Simulation summary

| Crystal | System | Theory | Smallest distance between an hydrogen atom and any molybdenum atom [angstrom] | Bader charge on the hydrogen solute [e] | GB expansion along the plane normal, referenced to the clean GB [angstrom] |
|---|---|---|---|---|---|
| H at the Σ11 (332)[1-10] symmetric tilt grain boundary in bcc Mo | interstitial, 1.07 solute atoms per nm² | r2SCAN meta-GGA | 1.99 | -0.48 | 0.02 |